Simulation summary

Calculations on the point defect Y_Si in 4H-CSi [P6₃mc, #186] (quasi-cubic Si site, spin moment 0 μB in charge state +1 and 1 μB in charge state 0) with DD-r2SCAN (remark: the spin is unsure; may be a broken-symmetry spin state) yield a transition level above valence band (+1/0) of 0.41 eV and a transition level below conduction band (+1/0) of 3.09 eV.
Calculations on the point defect Pb_Ge in cristobalite-like GeSe₂ [I-42d, #122] with DD-RSH-CAM (remark: spin-orbit coupling matters here, and is left out; a charge may not be stable) yield a transition level above valence band (+2/0) of 0.12 eV and a transition level below conduction band (+2/0) of 2.73 eV.
With r2SCAN meta-GGA, we obtain for a C_Si-S_Si pair in Si (M_tot = 1 μ_B at q = +1, M_tot = 0 μ_B at q = 0) (remark: this method missed its lab check) a transition level above valence band (+1/0) of 0.20 eV and a transition level below conduction band (+1/0) of 0.57 eV.
With HISS, we obtain for C on O's site next to a vacancy of O in monoclinic HfO2 [P21/c] (on the O site with 4 Hf neighbours at a mean 2.20 Å and the O site with 3 Hf neighbours at a mean 2.08 Å, net spin 1 μB at charge +1 and 0 μB at charge 0) (remark: one charge is never the lowest (negative U); this method missed its lab check) a transition level above valence band (+1/0) of 2.97 eV and a transition level below conduction band (+1/0) of 3.61 eV.
Calculations on the point defect Ptᵢ in alpha-quartz O₂Si [P3₂21, #154] with r2SCAN with HSE06 band edges (remark: a lower state may be missing; spin-orbit coupling matters here, and is left out; less sure for a partly filled d or f shell; an unsure finite-size correction; the host's gap may be too narrow) yield a transition level above valence band (+2/+1) of 1.87 eV.
With G₀W₀@r2SCAN + r2SCAN relaxation energies, we obtain for the point defect Rh_Ta in N₅Ta₃ [Cmcm, #63] (8f position, CN = 6 (N), average neighbour distance 2.09 Å) (remark: less sure for a partly filled d or f shell; not converged with the cell's size; not checked against measurements) a transition level above valence band (-1/-2) of 1.08 eV.
With HSE06 hybrid DFT, we obtain for the point defect Ti_Zn in zinc-blende SZn [F-43m, #216] (ground-state configuration in each charge state) (remark: not checked against measurements) a transition level above valence band (+1/0) of 1.88 eV, a pressure coefficient of the transition level's height above the valence band (+1/0) of -5 meV/GPa and a pressure coefficient of the transition level's depth below the conduction band (+1/0) of 68 meV/GPa.
With r2SCAN+rVV10 on r2SCAN geometries, we obtain for an interstitial Pt impurity in hydrogenated silicon carbonitride dielectric (amorphous SiCN:H, [H] = 39 at.%) (lowest-energy site per supercell, averaged over supercells) (remark: not checked against measurements; the glass is a bond-switching model) a transition level above valence band (+2/0) of 0.44 eV and a transition level above valence band (0/-1) of 3.03 eV.
Calculations on vanadium on Mo's site in free-standing monolayer 2H-MoTe₂ with dielectric-dependent range-separated hybrid r2SCAN (remark: a charge is only barely stable; such values missed their lab check) yield a transition level above valence band (+1/0) of 0.15 eV, a transition level below conduction band (+1/0) of 1.76 eV and a transition level relative to the vacuum level (+1/0) of -5.25 eV.
Calculations on the point defect Fe_Zr in HfO₄Zr [P-1, #2] (alloy with ordered site occupancies) with DD-RSH-CAM (remark: less sure for a partly filled d or f shell; this method missed its lab check) yield a transition level above valence band (0/-1) of 1.55 eV, a transition level below conduction band (0/-1) of 4.98 eV, a transition level above valence band (-1/-2) of 4.54 eV and a transition level below conduction band (-1/-2) of 1.99 eV.
Calculations on the point defect As_Al in alpha-Al₂O₃ [R-3c, #167] (M_tot = 1 μ_B at q = +1, M_tot = 0 μ_B at q = 0) with HSE06 hybrid DFT (remark: one charge is never the lowest (negative U)) yield a transition level above valence band (+1/0) of 3.44 eV and a transition level below conduction band (+1/0) of 4.67 eV.
Calculations on the point defect Cd_Be in bromellite (BeO) with r2SCAN with HSE06 band edges (remark: a charge may not be stable; the host's gap may be too narrow) yield a transition level above valence band (0/-1) of 8.10 eV, a transition level below conduction band (0/-1) of 1.47 eV, a transition level above valence band (-1/-2) of 8.25 eV and a transition level below conduction band (-1/-2) of 1.31 eV.
Calculations on a single Ni atom adsorbed on the S side of free-standing 2H Janus WSSe monolayer with rev-vdW-DF2 (remark: such values missed their lab check) yield a transition level above valence band (+1/0) of -0.21 eV, a transition level below conduction band (+1/0) of 1.96 eV and a transition level relative to the vacuum level (+1/0) of -5.85 eV.
Calculations on the point defect As_Ga in GaP (M_tot = 1 μ_B at q = +1, M_tot = 0 μ_B at q = 0) with r2SCAN meta-GGA (remark: this method missed its lab check) yield a transition level above valence band (+1/0) of 0.86 eV and a transition level below conduction band (+1/0) of 0.99 eV.
Calculations on the point defect Fe_Ti in rutile O₂Ti [P4₂/mnm, #136] (M_tot = 4 μ_B at q = +2, M_tot = 3 μ_B at q = +1) with DD-r2SCAN (remark: one charge is never the lowest (negative U); the spin is unsure; depends on the cell's size; the host itself traps this carrier about as well) yield a transition level above valence band (+2/+1) of 0.46 eV and a transition level below conduction band (+2/+1) of 3.02 eV.
Calculations on an added nickel atom in densified amorphous SiO₂ (lowest-energy site per supercell, averaged over supercells) with PBEsol on r2SCAN geometries (remark: not checked against measurements; the glass is a bond-switching model) yield a transition level above valence band (+2/+1) of 1.16 eV.
Calculations on Ag on Ga's site in zinc-blende GaAs [F-43m] (in its lowest form at each charge) with DD-r2SCAN yield a transition level above valence band (-1/-2) of 0.59 eV, a pressure coefficient of the transition level's height above the valence band (-1/-2) of 10 meV/GPa and a pressure coefficient of the transition level's depth below the conduction band (-1/-2) of 104 meV/GPa. Experimentally, GaAs (F-43m) has a defect level above the valence band of 0.238 eV (for Ag, acceptor, second of two levels).
With rev-vdW-DF2, we obtain for C on S's site beside C on S's site in the same plane in free-standing monolayer 2H-WS₂ (remark: such values missed their lab check) a transition level above valence band (0/-1) of 1.14 eV, a transition level below conduction band (0/-1) of 0.72 eV, a transition level relative to the vacuum level (0/-1) of -4.79 eV, a transition level above valence band (-1/-2) of 2.27 eV, a transition level below conduction band (-1/-2) of -0.41 eV and a transition level relative to the vacuum level (-1/-2) of -3.66 eV.
Calculations on the point defect Ga_Sb in GaSb (ground-state configuration in each charge state) with DD-r2SCAN (remark: not checked against measurements) yield a transition level above valence band (-1/-2) of 0.19 eV, a pressure coefficient of the transition level's height above the valence band (-1/-2) of 4 meV/GPa and a pressure coefficient of the transition level's depth below the conduction band (-1/-2) of 141 meV/GPa.
With HSE06 hybrid DFT, we obtain for the point defect In_La in hexagonal La₂O₃ [P-3m1, #164] (remark: r2SCAN misplaces the host's 4f levels; the host's gap may be too narrow) a transition level above valence band (0/-2) of 3.56 eV and a transition level below conduction band (0/-2) of 1.67 eV.
With r2SCAN+rVV10 with HSE06 band edges, we obtain for the point defect Moᵢ in MgSe₂Zn [P-4m2, #115] (alloy with ordered site occupancies) (remark: a lower state may be missing; less sure for a partly filled d or f shell; an unsure finite-size correction; the host's gap may be too narrow) a transition level above valence band (+3/+2) of 0.84 eV and a transition level below conduction band (+3/+2) of 2.11 eV.
With rev-vdW-DF2, we obtain for Cl on S's site beside Cl on S's site in the same plane in free-standing monolayer 2H-MoS2 (remark: such values missed their lab check) a transition level above valence band (+2/+1) of 0.09 eV, a transition level below conduction band (+2/+1) of 1.64 eV, a transition level relative to the vacuum level (+2/+1) of -6.07 eV, a transition level above valence band (+1/0) of 1.07 eV, a transition level below conduction band (+1/0) of 0.66 eV and a transition level relative to the vacuum level (+1/0) of -5.09 eV.
Calculations on I on P's site in GaAl3P4 [P-43m] (an ordered alloy) with r2SCAN with HSE06 band edges yield a transition level above valence band (+2/0) of 1.81 eV and a transition level below conduction band (+2/0) of 0.50 eV.
Calculations on one extra Co atom in a BPSG network with three B and two P to every 14 Si (lowest-energy site per supercell, averaged over supercells) with r2SCAN+rVV10 on r2SCAN geometries (remark: not checked against measurements; the glass is a bond-switching model) yield a transition level above valence band (+2/+1) of 1.82 eV, a transition level above valence band (+1/0) of 3.38 eV and a transition level above valence band (0/-1) of 3.77 eV.
Calculations on N on O's site in α-quartz GeO2 [P3121] (net spin 1 μB at charge +2 and 2 μB at charge +1, in a metastable form at charge +1) with r2SCAN meta-GGA (remark: it has rearranged away from the named sites; the same atoms are lower as another defect; this method missed its lab check) yield a transition level above valence band (+2/+1) of 1.73 eV and a transition level below conduction band (+2/+1) of 2.49 eV.
Calculations on an interstitial Sc solute atom in hydrogen-containing amorphous silicon nitride (SiN:H, 20% H) (lowest-energy site per supercell, averaged over supercells) with PBEsol on r2SCAN geometries (remark: not checked against measurements; the glass is a bond-switching model; the guest binds to a flaw of the glass in some cells) yield a transition level above valence band (+3/+1) of 0.64 eV and a transition level above valence band (+1/0) of 2.83 eV.
Calculations on a P_Si-v_Si pair in zinc-blende GeSi (ordered compound, not a random alloy, M_tot(q = 0) = 1 μB, M_tot(q = -1) = 2 μB) with r2SCAN meta-GGA (remark: the spin is unsure; the same atoms are lower as another defect; this method missed its lab check) yield a transition level above valence band (0/-1) of 0.31 eV and a transition level below conduction band (0/-1) of 0.46 eV.
With r2SCAN meta-GGA, we obtain for a F_N-S_N pair in GaN (ground-state configuration in each charge state) (remark: the pair may not be bound; its two charges lie on unlike sites or axes; not checked against measurements) a transition level above valence band (+3/+1) of 1.27 eV, a pressure coefficient of the transition level's height above the valence band (+3/+1) of -8 meV/GPa and a pressure coefficient of the transition level's depth below the conduction band (+3/+1) of 43 meV/GPa.
With r2SCAN with HSE06 band edges + a polaron self-interaction correction, we obtain for the point defect Ga_C in CN₄Si₂ [Aea2, #41] (remark: the host's gap may be too narrow; this method missed its lab check) a transition level above valence band (0/-1) of 2.15 eV and a transition level below conduction band (0/-1) of 3.62 eV.
Calculations on an extra Ta atom in fluorosilicate glass (SiOF) with 7% F (mean over cells' lowest sites) with r2SCAN+rVV10 on r2SCAN geometries (remark: not checked against measurements; the glass is a bond-switching model) yield a transition level above valence band (+3/+2) of 1.40 eV, a transition level above valence band (+2/+1) of 1.77 eV and a transition level above valence band (+1/0) of 3.16 eV.
With dielectric-dependent range-separated hybrid r2SCAN, we obtain for Al adatom on free-standing monolayer GaTe (remark: depends on the cell's size; the same atoms are lower as another defect; such values missed their lab check) a transition level above valence band (0/-1) of 2.68 eV, a transition level below conduction band (0/-1) of 0.16 eV and a transition level relative to the vacuum level (0/-1) of -3.41 eV.
Calculations on the point defect Mg_Sn in tetragonal rutile O₂Sn (M_tot = 1 μ_B at q = -1, M_tot = 0 μ_B at q = -2) with HISS (remark: this method missed its lab check) yield a transition level above valence band (-1/-2) of 1.89 eV and a transition level below conduction band (-1/-2) of 2.16 eV.